1. TlBiO2 (space group P4mm): HSE06 with spin-orbit coupling share of Rashba's pattern in the conduction edge's spins in HSE06 0.00 %
2. LiCa7Y2BiS4F16 (space group I4mm): HSE06 with spin-orbit coupling share of Rashba's pattern in the conduction edge's spins in HSE06 63 %, share of the conduction edge's spins on one axis in HSE06 98 %, overall share of the conduction edge's spins on one axis in HSE06 50 %, valley splitting of the valence edge in HSE06 0.000 meV, excess of the least direct gap over the band gap with spin-orbit coupling in HSE06 0.10 eV